formula	system	functional	remark	W contribution to the conduction band minimum [%]	energy of the minority-spin conduction band edge relative to the majority-spin edge [eV]
cubic In2O3 (Ia-3) doped with 1.9×10²¹ cm⁻³ W (6.25% of the In sites)	charge-neutral periodic doping, site bonded to 6 oxygen atoms, cell fixed to the undoped r2SCAN lattice, dopant site symmetry 2, no spin-orbit interaction	TASK on r2SCAN geometries	not checked against measurements; another form is close in energy, and other methods may prefer it	3.1	0.099